Crystal & Space group & Case & Method & Remark & Result \\
\hline
(110)-oriented MnAgAl2 surface & P4/mmm & 7.9 Å slab & MS-B86bl & - & electronic density of states near the Fermi level (within about 0.2 eV) 0.386 states/eV per atom; largest local spin magnetic moment μ_spin 3.626 μB \\
(10-10)-oriented PdSn surface & P63/mmc & 7.1 Å slab & r²SCAN & - & electronic density of states near the Fermi level (within about 0.2 eV) 0.441 states/eV per atom \\
(001)-oriented Ca3InGa surface & Cmcm & 7.9 Å slab & r²SCAN & doubtful & electronic density of states near the Fermi level (within about 0.2 eV) 0.748 states/eV per atom \\
(11-20)-oriented Pd2CuAl3 surface & P-3m1 & 4.3 Å slab & GGA-PBEsol & - & electronic density of states near the Fermi level (within about 0.2 eV) 0.337 states/eV per atom \\
(100)-oriented Ni3Al2 surface & Fdd2 & 4.2 Å slab & r²SCAN & - & electronic density of states near the Fermi level (within about 0.2 eV) 0.880 states/eV per atom \\
(001)-oriented SrAuSn2 surface & Cmcm & 4.6 Å slab & GGA-PBEsol & doubtful & electronic density of states near the Fermi level (within about 0.2 eV) 0.953 states/eV per atom \\
(10-10)-oriented CoNi3 surface & R-3m & 4.9 Å slab & GGA-PBEsol & - & electronic density of states near the Fermi level (within about 0.2 eV) 1.492 states/eV per atom; near-EF spin polarization -76.15 %; largest local spin magnetic moment μ_spin 1.887 μB \\
Rh7In3 & C2/m & - & r²SCAN & - & electronic density of states near the Fermi level (within about 0.2 eV) 0.977 states/eV per atom \\
(100)-oriented WRu3 surface & I4/mmm & 7.6 Å slab & HSE & - & electronic density of states near the Fermi level (within about 0.2 eV) 0.758 states/eV per atom \\
YCuPb & - & (10-10) film, film thickness ~8 Å & GGA-PBEsol & - & electronic density of states near the Fermi level (within about 0.2 eV) 0.602 states/eV per atom \\
(0001)-oriented U2N3 surface & P-3m1 & 11.3 Å slab & r²SCAN & - & electronic density of states near the Fermi level (within about 0.2 eV) 0.696 states/eV per atom; near-EF spin polarization 100 %; largest local spin magnetic moment μ_spin 1.285 μB \\
LaSb & P4/mmm & - & r²SCAN & doubtful & electronic density of states near the Fermi level (within about 0.2 eV) 0.399 states/eV per atom; mean carrier speed at the Fermi energy 3.877 10⁵ m/s \\
CaCuAs & P-6m2 & - & r²SCAN & - & electronic density of states near the Fermi level (within about 0.2 eV) 0.238 states/eV per atom; mean carrier speed at the Fermi energy 4.044 10⁵ m/s \\
SrSn5 & Immm & - & r²SCAN & - & electronic density of states near the Fermi level (within about 0.2 eV) 0.434 states/eV per atom \\
(001)-oriented CaIrGa4 surface & Pmma & 20.7 Å slab & r²SCAN+SOC & - & electronic density of states near the Fermi level (within about 0.2 eV) 0.335 states/eV per atom \\
(10-11)-oriented hexagonal close-packed Ti surface & - & 15.4 Å slab & LDA & - & electronic density of states near the Fermi level (within about 0.2 eV) 1.568 states/eV per atom \\
Pt2Cu5 & C2/c & (001) surface, 10.2 Å film & GGA-PBEsol & doubtful & electronic density of states near the Fermi level (within about 0.2 eV) 0.437 states/eV per atom \\
LaN2 & C2/c & - & HSE & - & electronic density of states near the Fermi level (within about 0.2 eV) 0.416 states/eV per atom \\
(11-20)-oriented PtBi2Se surface & R-3m & 7.9 Å slab & TM & - & electronic density of states near the Fermi level (within about 0.2 eV) 0.576 states/eV per atom \\
RuRh2Ga3 & P4/mmm & - & r²SCAN+D3(BJ) & - & electronic density of states near the Fermi level (within about 0.2 eV) 0.259 states/eV per atom \\
RuRhAl2 & Fm-3m & - & MVS & - & electronic density of states near the Fermi level (within about 0.2 eV) 0.272 states/eV per atom; mean carrier speed at the Fermi energy 8.427 10⁵ m/s \\
(010)-oriented Au2ZnAl2 surface & Pmmn & 6.5 Å slab & SOGGA & doubtful & electronic density of states near the Fermi level (within about 0.2 eV) 0.245 states/eV per atom \\
(11-20)-oriented NiCu4Al2 surface & R3m & 4.0 Å slab & LDA & - & electronic density of states near the Fermi level (within about 0.2 eV) 0.702 states/eV per atom \\
Y4BiTe3 & I4/mmm & - & HSE12s & - & electronic density of states near the Fermi level (within about 0.2 eV) 0.457 states/eV per atom \\